DFT results

CaCo2H6 in P6/mmm, No. 191 / the RPA on formation and cohesion (on r²SCAN's orbitals) / RPA cohesive energy: 2.79 eV per atom
Ti7Ni3(0001) surface in P6_3mc, No. 186, no spin / r²SCAN / surface formation energy: 2.27 J m⁻²
Si / r²SCAN / density: 2.31 g/cm^3 / decomposition energy (negative if stable): 0 meV atom⁻¹ / cohesive energy per atom: 4.67 eV per atom; vs measured: density 2.3 g/cm³ (298 K, rounded value), cohesive energy 450 kJ/mol (enthalpy of sublimation)
Ca5Sb3 in P6_3/mcm, No. 193 / r²SCAN+rVV10 / ΔEf: -1.19 eV per atom
TmCu3Ni4O12 in Im-3, No. 204 / r²SCAN / ω_max(Γ) without LO-TO splitting: 658 1/cm
SrMgF4 in C2/c, No. 15 / r²SCAN / density: 3.79 g/cm^3 / decomposition energy (negative if stable): 48 meV atom⁻¹ / cohesive energy per atom: 5.16 eV per atom; vs measured: SrMgF4 (Cmcm): density 3.9 g/cm³ (X-ray density, X-ray powder diffraction)
Sr9Cu2Zn4O14 in C2/m / derived from DFT (r²SCAN) / band gap of the r2SCAN starting point for G0W0: 2.33 eV
Zr9S2 in I41/amd / r²SCAN / calculated energy band gap: 0.00 eV
CoSeO4·5H2O in P-1, No. 2 / r²SCAN+U (remark: the magnetic order is undecided) / net magnetic moment μ: 0.14 μB per atom
Bi2In2Se5 in P-3m1, No. 164 / r²SCAN+rVV10 / density: 7.09 g/cm^3 / decomposition energy (negative if stable): 59 meV atom⁻¹ / cohesive energy per atom: 3.14 eV per atom / DOS(EF): 0.16 per eV per atom
Sn3Se3S in P2_1/m, No. 11 / r²SCAN / V/N: 27.2 Å³ per atom
Hg3BeTe4 in I-42m, No. 121 / r²SCAN+rVV10 / ΔEf: -0.22 eV per atom